Calculated properties

Crystal	Space group	Method	Cohesive energy per atom with spin-orbit coupling (SOC) [eV per atom]
monoclinic ordered Hf0.5Ti0.5S3	Pm	r2SCAN+rVV10	4.96
orthorhombic WCa3N4	Pmn21	DFT-r2SCAN	5.40
monoclinic TaS3	P21/m	r2SCAN+rVV10	5.22
trigonal Ti2HfS6	P-31m	r2SCAN+rVV10	5.42
tetragonal IrNa4O4	I4/m	DFT-r2SCAN	3.89
rhombohedral OsLi4H6	R-3c	DFT-r2SCAN	3.03
reidite-type HfSiO4	-	DFT-r2SCAN	7.05
alpha-WLa2O6	-	DFT-r2SCAN	6.86